## In6AlGaS8 in Amm2, +2.4% biaxial strain in the (010) plane
MACE-MPA-0 (machine-learned potential) results
E_strained − E_unstrained: 5.001 meV/atom
average of the two in-plane principal stresses (tension taken as positive): 1.220 GPa

## AuCu3-type ScIn3, (111) plane strained biaxially by -1.5%, remaining dimensions unchanged
PET-OMat-S (machine-learned potential) results
E_strained − E_unstrained: 4.201 meV/atom
average of the two in-plane principal stresses (tension taken as positive): -1.995 GPa